Calculated properties

| Formula | System | Functional | Remark | Adsorption-induced change in the spin magnetic moment of the ferromagnetic slab [μB per molecule] |
|---|---|---|---|---|
| bare Ni(111) | ordered monolayer of the phosphonic acid C6H7O3P (R-PO(OH)2 → RPO3H* + ½ H2, R = phenyl), 3.85 molecules per nm², 2 per cell | r2SCAN+rVV10 on rev-vdW-DF2 geometries | not checked against measurements; uncertain by about 0.2 μB | 0.1 |
| bare Co(0001) surface | ordered monolayer of the alcohol C18H38O (R-OH → RO* + ½ H2, R = octadecyl), 5.44 molecules/nm², 2 per cell | r2SCAN+rVV10 on rev-vdW-DF2 geometries | not checked against measurements; uncertain by about 0.2 μB | 0.3 |